| Crystal | Symmetry | System | Method | Remark | Result |
|---|---|---|---|---|---|
| Au | #225 | indium at a substitutional site, 1/27 substitution | LDA | doubtful | DOS within ~0.4 eV of E_F 0.334 states/eV per atom |
| In4AlP2As3 | #8 | - | rMS-RPBEl | - | conduction-band effective mass 0.05 m₀ |
| NbRhCoGa | F-43m | (110) surface, 6.4 Å film | PBEsol+DMFT | - | computed E_gap 0.00 eV |
| Hf2Se3 | P-31c | - | vdW-DF2 | - | DOS within ~0.4 eV of E_F 0.519 states/eV per atom |
| Zr3Mn2Zn | #123 | - | r2SCAN | - | DOS within ~0.2 eV of E_F 0.798 states/eV per atom |
| HfTi2In | #123 | neutral oxygen interstitial defect, 32-atom simulation cell, with respect to the elemental phases | r2SCAN | - | E_form -5.50 eV |
| RhTeBr | #11 | 2D form, 4-layer slab | r²SCAN+rVV10 | - | computed E_gap 0.48 eV |
| Pt2Se3Te | #156 | - | HISS | - | DOS within ~0.4 eV of E_F 0.194 states/eV per atom |
| MoCoPt14 | #123 | neutral cobalt on the platinum site (site 2 of 5), 32-atom simulation cell, with respect to the elemental phases | SevenNet-l3i5 (machine-learned potential) | - | E_form -0.09 eV |
| Ta2Nb4As3P3 | #5 | neutral phosphorus on the arsenic site (next to 4 Nb and 2 Ta), 36-atom simulation cell, with respect to the elemental phases | PET-OMat-S+D3(BJ) (machine-learned potential) | - | E_form -0.71 eV |
| Ba3ScFe2O9 | P-3m1 | neutral Ba vacancy (site 1 of 2), 30-atom cell | HSE06 | - | DOS within ~0.4 eV of E_F 0.153 states/eV per atom; spin polarization ratio near the Fermi energy 27.11 %; net spin magnetization integrated over the cell 14.06 Bohr magnetons; largest atomic spin magnetic moment 3.163 Bohr magnetons |
| SrCuNiF6 (100) | #5 | 5.4 Å thick layer | MACE-MPA-0 (machine-learned potential) | - | surface energy per unit area 0.43 J m-2 |
| CoAgAl2 (110) | #225 | 4.2 Å thick layer | PBEsol+DMFT | - | largest lasting magnetic moment of any d shell in the paramagnetic regime 0.381 Bohr magnetons; largest instantaneous d-shell moment m_inst 1.362 Bohr magnetons; m*/m_band 1.432 |
| MgZn4S4Se (100) | #44 | 3.9 Å thick layer | PBEsol | - | ionization potential (IP) 5.93 eV |
| Zr3Fe2Au | - | thin film exposing the (101) face, about 9 Å thick, orientation given in the ordered crystal's axes, with ruthenium in place of the outermost iron | r2SCAN | - | computed E_gap 0.00 eV |
| GaAlO3 | Cm | neutral Al vacancy (site 3 of 3), 30-atom cell, from the pure elements | r²SCAN+D4 | - | E_form 12.46 eV |